Calculated properties

According to PET-OMAD-S (machine-learned potential), L12 Pt₃Ag [Pm-3m] has a G_Hill of 64.84 GPa, an E_Hill of 177.1 GPa, an elastic tensor component C11 of 273.2 GPa, an elastic tensor component C12 of 192.2 GPa, an elastic tensor component C44 of 88.88 GPa and a Poisson's ratio (Hill) of 0.365. According to PET-OMat-S (machine-learned potential), ScGaN2 [P4/mmm] (on the lattice of ScInN2) has a lowest ω_opt(Γ) (< 0 if imaginary) of -160.6 cm-1. At the GGA-PBE level, Si1 Ta1 [I4₁md] shows a mass density of 10.14 g/cm³, a mean distance to the closest neighbouring atom of 2.582 Å, a lattice constant a of 3.413 Å, a c of 11.76 Å and a Si-site bond length averaged over the 6 nearest neighbours of 2.603 Å. At the GGA-PBEsol level, Al2 Lu1 O6 Y1 [P4/mmm] shows a volume of 9.9 Å3/atom. At the DFT-LDA level, Al1 Ga2 N3 [P3m1] (P3m1 order with 33% unlike pairs) shows an enthalpy of formation of -1.08 eV atom⁻¹. According to r²SCAN, K2 Li4 Mn2 O5 [P2₁/c] has a net magnetization of 0.00 μ_B/atom. According to PBE+D3(BJ), Mo1 Se8 Ta1 W2 [P3m1] (-1.2% biaxial strain in the (0001) plane) has an out-of-plane strain ε_⊥ for the (0001) orientation of 0.436 %. At the DFT-LDA level, GeF2 [P212121] (-3% biaxial strain in the (100) plane) shows a CBM effective mass of 0.98 m_0.